DFT results

PET-MAD-S 1.6 (machine-learned potential) run on SrAu3Zn2 (P6/mmm), Ga substituting for Zn, 1 in 12 finished: substitution energy = 0.0 eV
vdW-DF-cx run on tetragonal Cd2HgSe3 (I-4m2, No. 119), Cl_Se (next to 4 Cd), substituted fraction x = 1/15 (remark: doubtful: it includes the strain energy of another functional's geometry) finished: substitution energy = -0.1 eV
DFT-r2SCAN run on YPd3S4 (Pm-3n), P substituting for S, 1 in 16 finished: substitution energy = 0.8 eV
r2SCAN+rVV10 run on tetragonal Al5NbTiW (P4/mmm, No. 123), Fe_W, substituted fraction x = 1/4 finished: substitution energy = -0.8 eV